Calculated properties

Q: What does r2SCAN give for an O atom (bonded to 2 Ga and 1 Zn; 3.89 Å from the defect) at an O vacancy (charge 0; the missing O was bonded to 2 Ga and 1 Zn; nearest metals Ga at 1.5 Å, Ga at 1.7 Å, Zn at 2.6 Å, Zn at 3.2 Å and Ga at 3.6 Å) in amorphous Ga-Zn oxide (Ga:Zn = 2:1) (remark: such values missed their lab check; a learned potential made the glass)?
A: The electric quadrupole coupling constant C_Q of the O-17 nucleus is 5.21 MHz and the quadrupolar asymmetry is 0.20.

Task: estimate the r2SCAN result for an O atom (bonded to 1 Ga and 2 Zn; 3.15 Å from the defect) at an O vacancy with one H 4.2 Å away (charge -1; as H on metal; the missing O was bonded to 1 In and 3 Zn; the metals nearest to the vacant site are Ga at 1.5 Å, In at 1.8 Å, Zn at 2.5 Å, Zn at 2.6 Å and Zn at 3.3 Å) in amorphous 1:1:4 indium-gallium-zinc oxide (remark: such values missed their lab check; a learned potential made the glass; metals trap two of the electrons, and in HSE06 such forms are almost never as stable as charge +1).
Answer: electric quadrupole coupling constant C_Q of the O-17 nucleus 4.90 MHz and quadrupolar asymmetry 0.73

Task: estimate the r2SCAN result for an O atom (bonded to 1 In, 1 Ga and 1 Zn; 3.75 Å from the defect) at interstitial H (charge -1; as a hydroxyl; nearest metals Zn at 2.5 Å, Zn at 2.6 Å, In at 2.7 Å, In at 2.8 Å and In at 3.1 Å) in amorphous 1:3:6 indium-gallium-zinc oxide (remark: such values missed their lab check; a learned potential made the glass; metals trap two of the electrons, and in HSE06 such forms are almost never as stable as charge +1).
Answer: electric quadrupole coupling constant C_Q of the O-17 nucleus 5.04 MHz and quadrupolar asymmetry 0.59

Q: What does LAK on r²SCAN geometries give for an O atom (bonded to 1 In and 2 Ga; 2.61 Å from the defect) at interstitial H (charge -1; as a hydroxyl; nearest metals Ga at 2.4 Å, In at 2.6 Å, Ga at 2.6 Å, Ga at 2.9 Å and In at 3.2 Å) in amorphous In-Ga-O with In:Ga = 1:5 (remark: such values missed their lab check; a learned potential made the glass; metals trap two of the electrons, and in HSE06 such forms are almost never as stable as charge +1; includes a lasting rearrangement of the glass)?
A: The electric quadrupole coupling constant C_Q of the O-17 nucleus is 5.40 MHz.